Simulation summary

According to DFT-PBE, BiCuMg [P4/nmm, #129] has an electronic density of states near the Fermi level (within about 0.2 eV) of 0.198 states/eV per atom.

At the DFT (LDA) level, SbSe4V [P-6m2, #187] shows an electronic density of states near the Fermi level (within about 0.2 eV) of 0.502 states/eV per atom, a spin polarization around the Fermi energy of -27.34 % and a maximum site-projected spin moment of 0.850 μB.